{"formula": "C₁₆H₂₈Cl₂Pt", "sg": "P-1", "xc": "r²SCAN+rVV10", "nearest neighbours (C–H) [Å]": 1.09, "nearest neighbours (Pt–C) [Å]": 2.24, "nearest neighbours (Pt–Cl) [Å]": 2.32}
{"formula": "V₂Fe₃Rh₃", "sg": "Pmmm", "xc": "r2SCAN", "nearest neighbours (Fe–Rh) [Å]": 2.60, "nearest neighbours (Fe–Fe) [Å]": 2.62, "nearest neighbours (V–Rh) [Å]": 2.62}
{"formula": "MnC₆H₂O₄N₂·2H₂O", "sg": "P-1", "xc": "r²SCAN+rVV10", "nearest neighbours (O–H) [Å]": 0.98, "nearest neighbours (C–H) [Å]": 1.08, "nearest neighbours (C–O) [Å]": 1.24, "nearest neighbours (C–N) [Å]": 1.33, "nearest neighbours (Mn–O) [Å]": 2.15}
{"formula": "Sr₂ZnGa", "sg": "Fm-3m", "xc": "r2SCAN", "nearest neighbours (Sr–Ga) [Å]": 3.36, "nearest neighbours (Sr–Zn) [Å]": 3.36}
{"formula": "AlAm3S6", "sg": "Cmc21", "xc": "r2SCAN", "nearest neighbours (Al–S) [Å]": 2.25, "nearest neighbours (Am–S) [Å]": 2.71}
{"formula": "Y₆Pd₂S", "sg": "P2₁/c", "xc": "r2SCAN", "nearest neighbours (Y–S) [Å]": 2.70, "nearest neighbours (Y–Pd) [Å]": 2.84}
{"formula": "K3Pu2ZrTe6", "sg": "C2/m", "xc": "r²SCAN+rVV10", "nearest neighbours (Zr–Te) [Å]": 2.97, "nearest neighbours (Pu–Te) [Å]": 3.15, "nearest neighbours (K–Te) [Å]": 3.44}
{"formula": "PuBrCl₂", "sg": "Cc", "xc": "r²SCAN+U", "nearest neighbours (Pu–Cl) [Å]": 2.72, "nearest neighbours (Pu–Br) [Å]": 2.89}